Relaxed structures from a DFT study of these cases:
- P on Si's site with added H near the interface of HfSiO4 on Si(001)
- P on Si's site near the interface of HfSiO4 on Si(001)

They can include metastable forms and reference structures, such as a clean host or a free molecule. Learned potentials proposed many of the starting structures, and made any amorphous part.

A periodic cell (H4Hf19O88PSi122, charge -1), relaxed in HSE06:
234
Lattice="10.8885 0 0 0 10.8885 0 -1.2979 0.0441 32.6726" pbc="T T T"
O 1.186 3.923 0.096
O 3.585 6.801 0.095
O 9.244 1.408 0.161
Si 4.816 5.757 0.446
Si 0.24 5.214 0.473
Si 5.616 10.231 0.457
Si 8.105 2.482 0.641
Si 7.417 8.639 0.648
Si 10.345 0.326 0.706
Si 2.542 7.911 0.733
Si 2.265 2.874 0.768
Si 9.319 4.166 1.743
Si 6.475 1.223 1.771
Si 6.439 6.855 1.805
Si 3.836 4.138 1.915
Si 3.834 9.512 1.863
Si 9.178 9.556 1.899
Si 1.032 1.395 2.059
Si 1.095 6.717 2.071
Si 7.877 5.472 3.095
Si 5.183 2.669 3.156
Si 10.546 8.158 3.234
Si 2.46 10.866 3.238
Si 7.843 0.011 3.288
Si 10.569 2.83 3.298
Si 5.111 8.13 3.287
Si 2.496 5.415 3.392
Si 6.554 4.068 4.503
Si 3.8 1.366 4.58
Si 9.213 1.409 4.608
Si 9.178 6.799 4.57
Si 1.071 9.508 4.577
Si 6.486 9.511 4.62
Si 1.071 4.086 4.689
Si 3.81 6.81 4.708
Si 10.602 0.016 5.919
Si 5.206 5.407 5.946
Si 2.434 2.689 5.98
Si 7.867 2.753 5.959
Si 10.563 5.471 5.96
Si 7.847 8.149 5.964
Si 2.41 8.18 5.994
Si 5.135 10.89 5.96
Si 1.063 1.339 7.336
Si 6.51 1.367 7.295
Si 3.813 4.065 7.298
Si 9.231 4.097 7.336
Si 1.033 6.819 7.32
Si 6.519 6.777 7.348
Si 3.777 9.544 7.346
Si 9.234 9.535 7.273
Si 2.425 5.439 8.621
Si 7.879 10.89 8.637
Si -0.296 2.72 8.684
Si 5.162 2.709 8.662
Si 7.879 5.434 8.72
Si -0.321 8.186 8.66
Si 5.146 8.161 8.685
Si 2.415 10.887 8.716
Si 3.815 1.368 10.036
Si 9.21 1.351 10.031
Si 1.096 4.093 10.015
Si 3.751 6.789 10.01
Si 9.229 6.837 10.048
Si 1.027 9.516 10.044
Si 6.539 9.536 10.024
Si 6.51 4.043 10.052
Si 5.12 5.422 11.348
Si 7.839 2.66 11.432
Si 2.487 2.761 11.376
Si -0.27 5.47 11.355
Si 2.381 8.136 11.377
Si 7.872 8.187 11.428
Si -0.337 10.875 11.394
Si 5.183 10.893 11.386
Si 1.115 1.356 12.631
Si 9.234 4.107 12.652
Si 6.421 6.809 12.69
Si 3.821 9.466 12.656
Si 3.832 4.105 12.807
Si 1.054 6.792 12.798
Si 9.2 9.559 12.833
Si 6.495 1.296 12.869
Si -0.196 2.779 13.925
Si 7.823 5.428 14.003
P 5.219 8.269 13.985
Si 2.494 10.895 13.977
Si 5.167 2.739 14.216
Si 2.503 5.511 14.165
Si -0.312 8.17 14.15
Si 7.822 10.82 14.298
Si 9.326 1.461 15.255
Si 1.108 4.072 15.398
Si 9.048 6.85 15.393
Si 3.956 6.978 15.375
Si 1.175 9.574 15.378
Si 3.733 1.336 15.484
Si 6.605 4.1 15.547
Si -0.498 5.335 16.513
Si 7.194 9.973 16.463
Si -0.103 0.221 16.567
Si 5.652 5.957 16.619
Si 2.069 2.446 16.848
Si 8.376 2.992 16.754
Si 2.835 8.594 16.764
Si 7.334 7.635 16.884
Si 5.054 10.83 16.866
O 9.398 4.216 17.182
O 0.947 1.29 17.309
O 0.286 6.235 17.618
O 3.917 9.692 17.552
H 10.084 10.358 17.627
H 5.093 5.615 17.953
O 5.234 1.006 18.127
O 8.211 2.138 18.104
O 2.179 8.173 18.211
O 2.393 2.979 18.346
O 7.657 7.408 18.501
Hf 0.611 7.213 19.236
Si 4.747 1.071 19.641
O 3.128 0.685 19.695
O 9.928 8.583 19.746
O -0.321 0.499 19.818
Hf 3.234 9.441 19.798
Hf 8.831 1.774 19.936
Hf 1.523 2.139 19.962
O 9.86 5.918 20.017
O -0.119 3.287 20.145
O 4.17 7.769 20.119
O 1.29 9.274 20.208
O 7.514 0.43 20.3
O 5.077 2.487 20.314
O 4.336 5.09 20.27
O 1.95 6.297 20.279
Hf 8.271 7.299 20.341
Si -0.21 9.879 20.449
O 5.206 10.573 20.436
O 8.338 3.687 20.47
Si 9.735 4.427 20.726
Si 3.504 6.411 20.73
Si 4.217 3.673 21.036
O 2.677 3.231 21.092
O 7.591 9.004 21.241
Si 6.626 10.385 21.405
O 7.067 6.247 21.674
O 1.372 0.996 21.89
O 3.154 9.788 22.033
O -0.573 9.916 22.02
O 9.323 1.674 22.11
O 9.975 4.764 22.302
O 3.57 6.61 22.313
O 9.289 7.388 22.373
O 4.868 3.935 22.532
O 6.913 0.563 22.646
O 5.729 9.261 22.577
Si 2.652 0.318 22.69
O 3.811 1.379 22.933
Si 8.005 1.673 23.113
Si 9.655 6.058 23.231
Hf 7.328 8.024 23.161
Hf -0.192 0.409 23.279
Hf 6.558 5.065 23.318
Hf 4.11 8.229 23.295
O 7.298 3.102 23.363
O 5.723 6.981 23.866
O 2.069 8.005 24.034
O 8.251 5.893 24.065
O 1.835 10.909 24.076
Hf 4.575 2.699 24.197
O 0.034 6.197 24.202
O 8.891 0.998 24.343
O 7.84 9.129 24.658
Si 1.33 6.834 24.895
O -0.245 10.04 24.936
O 5.664 1.313 25.023
O 5.631 4.396 25.183
O 2.425 5.683 25.243
O 3.955 9.219 25.169
O 3.017 3.138 25.333
Hf 1.723 9.454 25.695
Hf 8.85 10.322 25.776
Si 2.526 4.398 26.218
O 0.949 7.705 26.202
Si 5.903 1.099 26.579
Si 4.508 9.276 26.693
O 7.436 0.673 26.917
O 1.075 4.264 26.949
O -1.069 1.181 26.964
O 5.624 8.165 27.07
O 5.053 10.734 27.083
Hf 5.711 4.422 27.209
O 1.201 10.655 27.193
O 5.628 2.494 27.31
O 8.978 9.19 27.406
O 3.588 4.611 27.458
O 3.15 9.117 27.538
O 7.627 4.709 27.745
Si 0.2 0.774 27.821
O 1.116 2.009 28.416
Si 5.786 7.65 28.621
Hf 8.403 1.086 28.673
O 5.186 6.139 28.652
Hf 0.593 4.087 28.788
O 9.565 3.199 28.893
Si 8.47 8.892 28.898
Si 8.641 4.585 28.993
O 7.372 7.688 28.984
O 3.518 0.837 29.088
O -0.929 5.595 29.073
O -0.592 0.286 29.182
O 7.843 10.261 29.474
Si 2.291 1.687 29.596
O 5.25 3.804 29.567
O 4.896 8.555 29.596
Hf 3.679 5.032 29.709
O 1.609 5.706 29.653
Hf 3.342 9.767 29.674
O 7.176 2.069 29.782
O -1.096 8.494 29.822
O 2.397 3.3 29.899
O 1.603 8.779 29.935
O 7.722 4.539 30.336
Si 6.551 3.386 30.437
Hf 0.162 7.002 30.409
O 1.554 0.669 30.628
Hf 0.18 10.09 30.748
O 3.959 5.375 31.601
O 3.84 10.246 31.58
O -0.95 6.082 31.739
O 6.125 3.17 31.97
H 6.546 8.278 31.954
O 0.403 8.406 32.062
O -1.05 10.764 32.067
H 1.663 2.22 32.342

A periodic cell (H4Hf19O88PSi122, net moment 1 μB), relaxed in HSE06:
234
Lattice="10.8885 0 0 0 10.8885 0 -1.2979 0.0441 32.6726" pbc="T T T"
O 1.194 3.938 0.114
O 3.596 6.818 0.108
O 9.254 1.427 0.175
Si 0.247 5.229 0.485
Si 4.825 5.772 0.455
Si 5.622 10.247 0.472
Si 8.111 2.5 0.647
Si 10.354 0.344 0.717
Si 2.55 7.927 0.742
Si 7.425 8.658 0.663
Si 2.275 2.889 0.783
Si 6.482 1.242 1.782
Si 9.325 4.184 1.756
Si 6.446 6.874 1.821
Si 3.844 4.155 1.928
Si 3.841 9.528 1.88
Si 9.185 9.576 1.914
Si 1.04 1.413 2.076
Si 1.101 6.735 2.082
Si 7.885 5.491 3.112
Si 5.192 2.688 3.169
Si 10.555 8.177 3.247
Si 7.851 0.034 3.302
Si 10.575 2.849 3.314
Si 5.121 8.151 3.306
Si 2.467 10.886 3.256
Si 2.503 5.435 3.404
Si 6.559 4.089 4.519
Si 3.807 1.39 4.597
Si 9.219 1.43 4.626
Si 9.188 6.821 4.587
Si 1.077 9.527 4.593
Si 6.498 9.538 4.642
Si 1.078 4.107 4.705
Si 3.816 6.829 4.723
Si 10.608 0.035 5.937
Si 5.144 0.03 5.98
Si 2.442 2.714 6
Si 7.872 2.774 5.977
Si 5.212 5.428 5.963
Si 10.573 5.495 5.979
Si 2.416 8.2 6.01
Si 7.862 8.174 5.985
Si 6.513 1.399 7.326
Si 3.818 4.093 7.324
Si 9.235 4.121 7.35
Si 1.045 6.841 7.346
Si 9.25 9.556 7.304
Si 1.07 1.361 7.351
Si 6.524 6.803 7.359
Si 3.785 9.565 7.357
Si 2.428 0.02 8.726
Si 7.88 0.021 8.657
Si -0.29 2.744 8.693
Si 5.167 2.75 8.699
Si 2.436 5.467 8.655
Si 7.885 5.465 8.729
Si -0.297 8.208 8.697
Si 5.147 8.182 8.699
Si 9.212 1.379 10.035
Si 1.097 4.113 10.03
Si 3.765 6.822 10.05
Si 6.535 9.549 10.042
Si 3.813 1.391 10.053
Si 6.51 4.11 10.085
Si 9.234 6.853 10.064
Si 1.071 9.537 10.077
Si -0.318 0.017 11.377
Si 5.182 0.027 11.395
Si 7.848 2.71 11.421
Si 2.482 2.78 11.387
Si -0.267 5.486 11.366
Si 5.131 5.486 11.415
Si 2.421 8.163 11.442
Si 7.874 8.2 11.434
Si 1.098 1.384 12.635
Si 9.244 4.119 12.664
Si 3.808 9.572 12.743
Si 6.479 1.364 12.834
Si 3.825 4.122 12.814
Si 1.052 6.805 12.809
Si 6.507 6.819 12.784
Si 9.231 9.566 12.79
Si -0.231 2.766 13.903
Si 2.429 0.05 14.003
Si 7.853 5.395 14.034
Si -0.331 8.177 14.143
P 5.165 8.267 14.092
Si 5.148 2.753 14.221
Si 2.469 5.49 14.159
Si 7.837 10.866 14.173
Si 9.296 1.462 15.265
Si 1.058 4.053 15.393
Si 9.081 6.826 15.406
Si 1.13 9.575 15.376
Si 3.651 1.403 15.482
Si 3.877 6.924 15.47
Si 6.606 4.069 15.553
Si 6.496 9.477 15.636
Si -0.503 5.306 16.544
Si -0.149 0.21 16.559
Si 5.623 5.889 16.631
Si 8.355 2.973 16.771
Si 7.322 7.526 16.848
Si 2.732 8.563 16.771
Si 4.867 10.802 16.781
Si 1.995 2.455 16.851
O 9.365 4.202 17.205
O 0.885 1.284 17.309
O 3.831 9.662 17.497
O 0.306 6.181 17.643
H 9.972 10.353 17.586
H 5.138 5.567 17.996
O 5.367 0.798 18.074
O 8.203 2.064 18.086
O 2.102 8.169 18.225
O 2.357 2.975 18.338
O 7.62 7.56 18.46
Hf 0.597 7.169 19.268
O 3.166 0.653 19.592
Si 4.797 1.003 19.571
O 9.924 8.562 19.742
O -0.321 0.457 19.808
Hf 8.837 1.734 19.938
Hf 3.213 9.423 19.863
Hf 1.53 2.11 19.965
O 9.815 5.894 19.984
O -0.109 3.266 20.135
O 4.16 7.737 20.053
O 5.098 2.454 20.188
O 4.347 5.056 20.234
O 7.504 0.405 20.289
O 1.956 6.262 20.293
Hf 8.245 7.301 20.33
O 1.28 9.232 20.265
O 8.337 3.648 20.437
O 5.206 10.545 20.448
Si -0.22 9.848 20.467
Si 9.725 4.4 20.701
Si 3.523 6.381 20.707
Si 4.26 3.625 20.981
O 2.722 3.177 21.066
O 7.598 8.995 21.245
Si 6.625 10.371 21.422
O 7.062 6.238 21.637
O 1.392 0.955 21.864
O 3.17 9.767 22.025
O -0.595 9.9 22.031
O 9.335 1.652 22.09
O 9.974 4.747 22.272
O 3.627 6.6 22.283
O 9.296 7.369 22.319
O 4.919 3.876 22.475
O 6.922 0.568 22.641
O 5.742 9.251 22.588
Si 2.666 0.298 22.692
O 3.826 1.356 22.918
Si 8.027 1.667 23.108
Si 9.668 6.049 23.194
Hf 7.354 8.008 23.169
Hf -0.181 0.387 23.289
Hf 6.568 5.04 23.307
Hf 4.14 8.2 23.319
O 7.353 3.11 23.351
O 5.745 6.967 23.871
O 8.26 5.908 24.027
O 2.097 7.99 24.02
O 1.845 10.893 24.071
Hf 4.568 2.692 24.185
O 0.048 6.202 24.156
O 8.913 0.991 24.334
O 7.864 9.129 24.645
Si 1.342 6.823 24.873
O -0.234 10.03 24.937
O 5.67 1.325 25.013
O 5.633 4.386 25.15
O 2.427 5.665 25.219
O 3.969 9.212 25.172
O 3.015 3.128 25.322
Hf 1.74 9.44 25.71
Hf 8.863 10.317 25.788
Si 2.528 4.391 26.211
O 0.955 7.69 26.181
Si 5.91 1.105 26.572
Si 4.515 9.282 26.7
O 7.441 0.671 26.909
O 1.08 4.266 26.945
O -1.065 1.172 26.96
O 5.635 8.177 27.077
O 5.049 10.747 27.073
Hf 5.715 4.429 27.201
O 1.199 10.65 27.188
O 5.643 2.503 27.299
O 3.597 4.612 27.442
O 8.98 9.178 27.407
O 3.15 9.12 27.532
O 7.628 4.721 27.739
Si 0.204 0.774 27.822
O 1.121 2.009 28.413
O 5.184 6.144 28.646
Si 5.789 7.653 28.628
Hf 8.404 1.092 28.673
Hf 0.597 4.092 28.786
O 9.566 3.205 28.881
Si 8.473 8.891 28.903
Si 8.644 4.593 28.987
O 7.374 7.69 28.994
O 3.522 0.838 29.09
O -0.924 5.6 29.074
O -0.59 0.292 29.184
O 7.846 10.266 29.467
Si 2.295 1.69 29.595
O 5.255 3.811 29.563
O 4.894 8.559 29.599
Hf 3.683 5.037 29.715
O 1.613 5.71 29.655
Hf 3.345 9.776 29.694
O 7.177 2.073 29.783
O -1.093 8.5 29.828
O 2.402 3.304 29.895
O 1.606 8.787 29.941
O 7.726 4.544 30.33
Si 6.556 3.393 30.436
Hf 0.167 7.008 30.416
O 1.559 0.675 30.629
Hf 0.181 10.098 30.756
O 3.963 5.385 31.607
O 3.844 10.255 31.595
O -0.945 6.091 31.748
O 6.134 3.182 31.972
H 6.556 8.298 31.97
O 0.411 8.417 32.07
O -1.042 10.779 32.08
H 1.671 2.234 32.355

A periodic cell (H5Hf19O88PSi122, charge -2), relaxed in r2SCAN:
235
Lattice="10.8885 0 0 0 10.8885 0 -1.2979 0.0441 32.6726" pbc="T T T"
O 9.258 1.414 0.135
O 1.225 3.925 0.065
O 3.593 6.796 0.056
Si 0.268 5.206 0.479
Si 4.83 5.76 0.453
Si 5.644 10.228 0.465
Si 8.12 2.483 0.648
Si 7.446 8.63 0.639
Si 10.361 0.335 0.703
Si 2.566 7.907 0.743
Si 2.294 2.87 0.764
Si 9.346 4.161 1.75
Si 6.5 1.218 1.782
Si 6.465 6.848 1.802
Si 3.861 4.132 1.918
Si 3.864 9.504 1.871
Si 9.207 9.552 1.893
Si 1.056 1.394 2.056
Si 1.123 6.706 2.08
Si 7.906 5.468 3.098
Si 5.207 2.663 3.16
Si 10.571 8.154 3.23
Si 2.483 10.866 3.236
Si 10.598 2.824 3.304
Si 5.145 8.117 3.293
Si 7.874 10.891 3.294
Si 2.529 5.407 3.4
Si 6.583 4.06 4.508
Si 3.823 1.361 4.587
Si 9.244 1.401 4.618
Si 9.21 6.795 4.577
Si 1.096 9.504 4.578
Si 6.522 9.498 4.632
Si 1.102 4.076 4.7
Si 3.849 6.798 4.718
Si 10.633 0.011 5.923
Si 5.157 10.878 5.949
Si 2.466 2.678 5.986
Si 7.895 2.741 5.953
Si 5.238 5.395 5.951
Si 10.594 5.469 5.956
Si 7.893 8.138 5.974
Si 2.448 8.174 5.976
Si 1.101 1.325 7.346
Si 6.536 1.346 7.281
Si 3.847 4.05 7.31
Si 9.265 4.084 7.326
Si 1.084 6.815 7.304
Si 6.556 6.768 7.35
Si 3.807 9.528 7.346
Si 9.283 9.521 7.292
Si 5.19 2.669 8.643
Si 2.47 5.452 8.613
Si -0.239 8.176 8.649
Si 7.894 10.875 8.622
Si -0.265 2.71 8.669
Si 7.922 5.424 8.698
Si 5.171 8.143 8.672
Si 2.454 10.873 8.716
Si 3.842 1.35 10.047
Si 9.224 1.341 10.002
Si 6.538 4.015 10.006
Si 1.133 4.095 9.99
Si 3.794 6.79 10.032
Si 9.307 6.82 10.004
Si 6.56 9.507 10.021
Si 1.1 9.497 10.076
Si 2.503 2.759 11.342
Si 5.159 5.376 11.31
Si -0.221 5.465 11.34
Si 7.945 8.152 11.346
Si -0.319 10.869 11.348
Si 7.869 2.667 11.39
Si 5.218 10.871 11.404
Si 2.465 8.125 11.451
Si 1.066 1.407 12.576
Si 9.274 4.088 12.627
Si 6.613 6.671 12.575
Si 6.501 1.346 12.834
Si 3.851 4.085 12.789
Si 1.071 6.793 12.816
Si 9.231 9.528 12.776
Si 3.778 9.598 12.772
H 5.766 7.522 13.452
Si -0.231 2.75 13.907
Si 2.37 0.118 13.971
Si 7.901 5.365 13.993
Si 2.5 5.469 14.143
Si -0.305 8.18 14.149
Si 5.156 2.722 14.217
Si 7.834 10.834 14.177
P 4.554 8.806 14.76
Si 9.308 1.431 15.274
Si 1.071 4.048 15.384
Si 9.085 6.827 15.394
Si 1.166 9.587 15.378
Si 3.65 1.384 15.494
Si 6.628 4.058 15.519
Si 3.786 6.854 15.61
Si 6.495 9.539 15.751
Si -0.489 5.314 16.536
Si -0.123 0.201 16.584
Si 5.645 5.87 16.626
Si 8.368 2.971 16.754
Si 7.313 7.536 16.837
Si 2.788 8.608 16.778
Si 2.007 2.46 16.862
Si 4.886 10.843 16.866
O 9.39 4.194 17.208
O 0.893 1.291 17.368
H 9.993 10.351 17.617
O 0.306 6.186 17.663
O 3.854 9.709 17.667
H 5.244 5.509 18.012
O 5.298 0.942 18.134
O 8.198 2.084 18.093
O 2.047 8.307 18.265
O 2.353 3.009 18.357
O 7.618 7.549 18.466
Hf 0.577 7.229 19.25
Si 4.745 1.067 19.634
O 3.116 0.706 19.679
O -0.327 0.505 19.842
O 9.896 8.611 19.76
Hf 3.164 9.457 19.806
Hf 8.823 1.779 19.939
Hf 1.491 2.14 19.956
O 9.784 5.933 19.994
O -0.152 3.303 20.132
O 4.126 7.786 20.113
O 7.512 0.43 20.3
O 5.061 2.502 20.284
O 4.301 5.1 20.262
O 1.911 6.303 20.296
Hf 8.227 7.333 20.325
O 1.256 9.276 20.355
O 8.293 3.686 20.455
Si -0.244 9.889 20.5
O 5.189 10.594 20.469
Si 9.688 4.439 20.706
Si 3.473 6.423 20.732
Si 4.194 3.678 21.026
O 2.653 3.229 21.091
O 7.574 9.023 21.247
Si 6.607 10.405 21.419
O 7.033 6.264 21.647
O 1.357 1.002 21.91
O 9.314 1.713 22.12
O 3.157 9.81 22.069
O -0.658 9.951 22.062
O 9.945 4.777 22.282
O 3.561 6.612 22.319
O 9.272 7.405 22.348
O 4.856 3.946 22.52
O 6.899 0.595 22.648
O 5.724 9.282 22.596
Si 2.646 0.339 22.717
O 3.811 1.406 22.933
Si 7.994 1.701 23.123
Si 9.639 6.075 23.211
Hf 7.321 8.044 23.169
Hf -0.203 0.436 23.307
Hf 6.524 5.095 23.311
Hf 4.091 8.25 23.288
O 7.272 3.126 23.377
O 5.712 6.997 23.871
O 8.232 5.92 24.047
O 2.053 8.024 24.026
O 1.837 0.048 24.112
Hf 4.598 2.709 24.201
O 0.019 6.215 24.184
O 8.876 1.025 24.359
O 7.829 9.155 24.661
Si 1.319 6.845 24.885
O 5.675 1.303 25.021
O -0.249 10.051 24.952
O 5.625 4.421 25.186
O 2.414 5.688 25.222
O 3.967 9.225 25.158
O 3.028 3.145 25.327
Hf 1.737 9.457 25.717
Hf 8.851 10.34 25.79
Si 2.528 4.41 26.212
O 0.941 7.707 26.203
Si 5.903 1.101 26.585
Si 4.521 9.266 26.686
O 7.442 0.699 26.932
O 1.073 4.274 26.945
O -1.055 1.187 26.965
O 5.644 8.155 27.055
O 5.07 10.722 27.087
Hf 5.71 4.43 27.22
O 1.21 10.649 27.214
O 5.597 2.499 27.3
O 3.588 4.634 27.449
O 8.987 9.193 27.405
O 3.154 9.104 27.519
O 7.634 4.702 27.743
Si 0.21 0.78 27.831
O 1.134 2.017 28.412
Si 5.808 7.652 28.615
Hf 8.414 1.091 28.691
O 5.203 6.143 28.655
Hf 0.606 4.096 28.794
O 9.575 3.198 28.904
Si 8.489 8.89 28.905
Si 8.651 4.59 28.998
O 7.396 7.679 28.978
O 3.547 0.85 29.066
O -0.92 5.602 29.066
O -0.58 0.292 29.193
O 7.848 10.259 29.476
Si 2.318 1.696 29.589
O 5.254 3.805 29.556
O 4.921 8.575 29.579
Hf 3.688 5.046 29.718
O 1.624 5.714 29.651
Hf 3.361 9.784 29.687
O 7.17 2.073 29.778
O -1.074 8.498 29.823
O 2.417 3.309 29.901
O 1.635 8.774 29.938
O 7.725 4.546 30.337
Si 6.55 3.393 30.444
Hf 0.188 7.009 30.433
O 1.589 0.662 30.613
Hf 0.207 10.092 30.759
O 3.985 5.378 31.597
O 3.866 10.252 31.574
O -0.937 6.08 31.735
H 6.566 8.276 31.937
O 6.124 3.173 31.974
O -1.037 10.784 32.047
O 0.413 8.416 32.071
H 1.702 2.218 32.34

A periodic cell (H5Hf19O88PSi122, charge -1, net moment 1 μB), relaxed in r2SCAN:
235
Lattice="10.8885 0 0 0 10.8885 0 -1.2979 0.0441 32.6726" pbc="T T T"
O 9.259 1.415 0.134
O 1.227 3.926 0.059
O 3.603 6.801 0.066
Si 4.838 5.76 0.443
Si 0.27 5.208 0.464
Si 5.645 10.23 0.451
Si 8.12 2.486 0.638
Si 7.45 8.633 0.623
Si 10.363 0.335 0.694
Si 2.298 2.871 0.75
Si 2.567 7.911 0.731
Si 9.349 4.163 1.738
Si 6.501 1.219 1.771
Si 6.473 6.852 1.791
Si 3.864 4.132 1.906
Si 3.865 9.508 1.86
Si 9.208 9.551 1.882
Si 1.06 1.397 2.044
Si 1.125 6.708 2.067
Si 7.908 5.469 3.09
Si 5.21 2.665 3.153
Si 10.576 8.155 3.223
Si 2.485 10.868 3.228
Si 10.601 2.825 3.294
Si 5.15 8.122 3.282
Si 7.876 10.892 3.283
Si 2.529 5.408 3.389
Si 6.585 4.062 4.499
Si 3.825 1.363 4.578
Si 9.247 1.401 4.605
Si 9.213 6.796 4.567
Si 1.1 9.506 4.57
Si 6.525 9.501 4.622
Si 1.105 4.078 4.689
Si 3.851 6.8 4.703
Si 10.635 0.01 5.918
Si 7.898 2.742 5.948
Si 5.242 5.396 5.944
Si 5.162 10.878 5.944
Si 2.466 2.683 5.982
Si 10.599 5.468 5.952
Si 7.892 8.141 5.967
Si 2.452 8.176 5.971
Si 1.1 1.328 7.34
Si 6.538 1.347 7.277
Si 3.85 4.056 7.305
Si 9.266 4.086 7.321
Si 1.089 6.815 7.3
Si 6.556 6.77 7.344
Si 3.809 9.532 7.341
Si 9.283 9.523 7.287
Si 5.192 2.674 8.642
Si 2.47 5.451 8.616
Si -0.236 8.179 8.647
Si 7.896 10.874 8.623
Si -0.263 2.713 8.669
Si 7.921 5.425 8.697
Si 5.174 8.147 8.672
Si 2.454 10.876 8.713
Si 9.229 1.339 10.001
Si 3.845 1.35 10.045
Si 6.54 4.017 10.006
Si 1.137 4.094 9.991
Si 3.8 6.79 10.031
Si 9.31 6.819 9.998
Si 6.564 9.508 10.021
Si 1.102 9.499 10.072
Si 5.164 5.377 11.313
Si -0.219 5.463 11.34
Si 7.952 8.152 11.348
Si 7.873 2.667 11.392
Si 2.509 2.762 11.352
Si 2.465 8.128 11.447
Si -0.313 10.87 11.352
Si 5.219 10.871 11.402
Si 1.069 1.409 12.583
Si 9.281 4.085 12.628
Si 6.63 6.659 12.576
Si 6.498 1.347 12.831
Si 3.853 4.098 12.795
Si 1.072 6.792 12.811
Si 9.235 9.528 12.777
Si 3.774 9.607 12.768
H 5.797 7.504 13.474
Si -0.228 2.752 13.915
Si 2.372 0.117 13.981
Si 7.908 5.353 14
Si 5.154 2.726 14.223
Si 2.497 5.477 14.157
Si -0.304 8.176 14.151
Si 7.833 10.836 14.176
P 4.578 8.807 14.738
Si 9.306 1.43 15.276
Si 1.07 4.052 15.397
Si 9.09 6.821 15.396
Si 1.163 9.584 15.382
Si 3.651 1.386 15.5
Si 6.626 4.057 15.529
Si 3.799 6.865 15.617
Si 6.494 9.552 15.753
Si -0.131 0.193 16.589
Si -0.491 5.315 16.556
Si 5.648 5.869 16.642
Si 8.368 2.967 16.769
Si 7.322 7.538 16.849
Si 2.771 8.601 16.809
Si 2.004 2.459 16.876
Si 4.877 10.839 16.876
O 9.386 4.194 17.217
O 0.89 1.284 17.351
H 9.986 10.344 17.622
O 0.305 6.199 17.666
O 3.849 9.697 17.66
H 5.252 5.523 18.032
O 5.293 0.932 18.14
O 8.202 2.068 18.095
O 2.028 8.313 18.28
O 2.345 3 18.369
O 7.619 7.551 18.47
Hf 0.566 7.222 19.277
Si 4.741 1.061 19.643
O 3.111 0.699 19.679
O -0.326 0.495 19.846
O 9.888 8.608 19.766
Hf 3.157 9.456 19.844
Hf 8.822 1.767 19.952
Hf 1.49 2.142 19.988
O 9.781 5.928 19.997
O -0.151 3.301 20.141
O 4.124 7.781 20.098
O 7.504 0.423 20.303
O 5.058 2.499 20.282
O 4.306 5.095 20.26
O 1.916 6.295 20.296
Hf 8.22 7.328 20.342
O 8.291 3.679 20.447
O 1.246 9.255 20.377
Si -0.251 9.883 20.513
O 5.183 10.589 20.476
Si 9.682 4.433 20.711
Si 3.479 6.419 20.73
Si 4.201 3.677 21.031
O 2.658 3.233 21.105
O 7.569 9.019 21.254
Si 6.601 10.402 21.431
O 7.029 6.259 21.649
O 1.359 0.997 21.912
O 9.313 1.709 22.118
O 3.155 9.805 22.069
O -0.666 9.95 22.073
O 9.933 4.772 22.287
O 3.568 6.614 22.314
O 9.27 7.401 22.343
O 4.862 3.943 22.523
O 5.72 9.281 22.604
Si 2.647 0.335 22.724
O 6.898 0.598 22.652
O 3.812 1.401 22.93
Si 7.996 1.701 23.126
Si 9.637 6.074 23.214
Hf 7.32 8.041 23.181
Hf -0.203 0.433 23.318
Hf 6.527 5.086 23.323
Hf 4.096 8.241 23.303
O 7.287 3.132 23.377
O 5.711 6.996 23.88
O 2.056 8.022 24.027
O 1.836 0.046 24.116
O 8.229 5.932 24.051
Hf 4.586 2.708 24.205
O 0.021 6.214 24.179
O 8.879 1.025 24.36
O 7.825 9.16 24.663
Si 1.321 6.842 24.885
O 5.672 1.309 25.02
O -0.25 10.048 24.957
O 5.621 4.418 25.182
O 2.416 5.684 25.218
O 3.964 9.227 25.163
O 3.018 3.139 25.331
Hf 1.735 9.453 25.723
Hf 8.848 10.341 25.796
Si 2.523 4.409 26.211
O 0.943 7.702 26.205
Si 5.901 1.105 26.584
Si 4.522 9.27 26.689
O 7.44 0.7 26.93
O 1.066 4.279 26.941
O -1.057 1.187 26.961
O 5.646 8.161 27.057
O 5.065 10.728 27.087
Hf 5.708 4.432 27.218
O 1.204 10.639 27.225
O 5.6 2.503 27.302
O 3.583 4.632 27.449
O 8.981 9.191 27.406
O 3.156 9.105 27.523
O 7.63 4.71 27.74
Si 0.206 0.782 27.83
O 1.133 2.019 28.405
Si 5.804 7.654 28.617
Hf 8.408 1.097 28.688
O 5.197 6.146 28.652
Hf 0.601 4.096 28.789
O 9.571 3.204 28.899
Si 8.481 8.894 28.905
Si 8.648 4.596 28.994
O 7.391 7.681 28.985
O 3.547 0.852 29.062
O -0.922 5.608 29.062
O -0.587 0.301 29.194
O 7.842 10.265 29.475
Si 2.318 1.697 29.581
O 5.251 3.808 29.553
O 1.621 5.716 29.647
O 4.915 8.575 29.582
Hf 3.683 5.048 29.707
Hf 3.355 9.783 29.673
O 7.169 2.076 29.783
O -1.079 8.505 29.821
O 2.414 3.31 29.897
O 1.628 8.772 29.93
O 7.723 4.552 30.335
Si 6.548 3.399 30.439
Hf 0.182 7.012 30.413
O 1.588 0.662 30.605
Hf 0.205 10.093 30.746
O 3.988 5.379 31.591
O 3.861 10.255 31.568
O -0.939 6.085 31.728
H 6.575 8.277 31.924
O 6.122 3.181 31.973
O -1.034 10.781 32.045
O 0.415 8.416 32.064
H 1.706 2.214 32.33
